Calculated properties

We ran r2SCAN on the Σ5 (310)[001] symmetric tilt GB in CsCl-type NiAl with Ta on Ni sites (solute concentration per unit boundary area: 3.86 nm⁻²) and found that its smallest distance between an tantalum atom and any nickel atom is 2.68 angstrom, its smallest distance between an tantalum atom and any aluminum atom is 2.77 angstrom, its shortest Ta–Ta interatomic distance is 2.86 angstrom and its normal expansion relative to the clean grain boundary is 0.30 angstrom.